Calculated properties

When S at the O position neighboring the F interstitial in alpha-quartz SiO$_2$ [P3$_2$21] is calculated with PBE0 (remark: F_i can rearrange into a lower defect), the pair binding energy ((S$_{\mathrm{O}}$-F$_{\mathrm{i}}$)$^{•}$ formed from S$_{\mathrm{O}}^{•}$ + F$_{\mathrm{i}}^{×}$, > 0 is attractive) is 2.86 eV, the pair binding energy ((S$_{\mathrm{O}}$-F$_{\mathrm{i}}$)$^{×}$ formed from S$_{\mathrm{O}}^{×}$ + F$_{\mathrm{i}}^{×}$, > 0 is attractive) is 2.11 eV and the pair binding energy ((S$_{\mathrm{O}}$-F$_{\mathrm{i}}$)′ formed from S$_{\mathrm{O}}^{×}$ + F$_{\mathrm{i}}$′, > 0 is attractive) is 0.45 eV.
When Al at the Si position neighboring C at the Si position in β-Si$_3$N$_4$ is calculated with HSE06, the pair binding energy ((Al$_{\mathrm{Si}}$-C$_{\mathrm{Si}}$)$^{×}$ formed from Al$_{\mathrm{Si}}^{×}$ + C$_{\mathrm{Si}}^{×}$, > 0 is attractive) is 0.93 eV, the pair binding energy ((Al$_{\mathrm{Si}}$-C$_{\mathrm{Si}}$)′ formed from Al$_{\mathrm{Si}}$′ + C$_{\mathrm{Si}}^{×}$, > 0 is attractive) is 0.17 eV, the pair binding energy ((Al$_{\mathrm{Si}}$-C$_{\mathrm{Si}}$)′′ formed from Al$_{\mathrm{Si}}$′ + C$_{\mathrm{Si}}$′, > 0 is attractive) is -0.12 eV and the pair binding energy ((Al$_{\mathrm{Si}}$-C$_{\mathrm{Si}}$)′′′ formed from Al$_{\mathrm{Si}}$′ + C$_{\mathrm{Si}}$′′, > 0 is attractive) is -0.60 eV.
When N at the O position neighboring Sr at the Hf position in m-HfO$_2$ is calculated with PBE0 (remark: the host may rearrange around N_O–Sr_Hf(+4); N_O–Sr_Hf(+4) may not be converged; the host may rearrange around Sr_Hf(0)), the pair binding energy ((N$_{\mathrm{O}}$-Sr$_{\mathrm{Hf}}$)$^{••••}$ formed from N$_{\mathrm{O}}^{••••}$ + Sr$_{\mathrm{Hf}}^{×}$, > 0 is attractive) is 1.89 eV.
When Nb at the Zr position neighboring Y at the Zr position in monoclinic ZrO$_2$ [P2$_1$/c] is calculated with r2SCAN, the pair binding energy ((Nb$_{\mathrm{Zr}}$-Y$_{\mathrm{Zr}}$)$^{×}$ formed from Nb$_{\mathrm{Zr}}^{•}$ + Y$_{\mathrm{Zr}}$′, > 0 is attractive) is 0.28 eV, the pair binding energy ((Nb$_{\mathrm{Zr}}$-Y$_{\mathrm{Zr}}$)′ formed from Nb$_{\mathrm{Zr}}^{×}$ + Y$_{\mathrm{Zr}}$′, > 0 is attractive) is 0.08 eV and the pair binding energy ((Nb$_{\mathrm{Zr}}$-Y$_{\mathrm{Zr}}$)′′ formed from Nb$_{\mathrm{Zr}}$′ + Y$_{\mathrm{Zr}}$′, > 0 is attractive) is -0.10 eV.
When interstitial O neighboring interstitial O in beta-Ga$_2$O$_3$ [C2/m] is calculated with HSE06 (remark: O_i–O_i(-4) may not be converged), the pair binding energy (Fermi level at the conduction band minimum, > 0 is attractive) is -0.11 eV.
When a Ga antisite on the Zn site neighboring a vacant In site in ZnGaInO$_4$ [P2/m] (an ordered alloy) is calculated with HSE06 (remark: Ga_Zn–v_In(0) can rearrange into a lower defect; Ga_Zn–v_In can rearrange into a lower defect; the host may rearrange around v_In(0)), the pair binding energy (neutral defects, > 0 is attractive) is 1.72 eV.
We ran HSE06 on P at the Se position neighboring a vacant W site in 2H-WSe$_2$ (remark: P_Se–v_W(0) can rearrange into a lower defect; P_Se–v_W can rearrange into a lower defect) and found that its pair binding energy (neutral defects, > 0 is attractive) is 0.84 eV.
We ran HSE06 on Be at the Al position neighboring a vacant Al site in wurtzite AlN (remark: Be_Al–v_Al can rearrange into a lower defect; v_Al can rearrange into a lower defect) and found that its pair binding energy ((Be$_{\mathrm{Al}}$-Va$_{\mathrm{Al}}$)$^{×}$ formed from Be$_{\mathrm{Al}}^{×}$ + Va$_{\mathrm{Al}}^{×}$, > 0 is attractive) is 0.70 eV, its pair binding energy ((Be$_{\mathrm{Al}}$-Va$_{\mathrm{Al}}$)′ formed from Be$_{\mathrm{Al}}$′ + Va$_{\mathrm{Al}}^{×}$, > 0 is attractive) is 0.18 eV, its pair binding energy ((Be$_{\mathrm{Al}}$-Va$_{\mathrm{Al}}$)′′ formed from Be$_{\mathrm{Al}}$′ + Va$_{\mathrm{Al}}$′, > 0 is attractive) is -0.07 eV and its pair binding energy ((Be$_{\mathrm{Al}}$-Va$_{\mathrm{Al}}$)′′′ formed from Be$_{\mathrm{Al}}$′ + Va$_{\mathrm{Al}}$′′, > 0 is attractive) is -0.52 eV.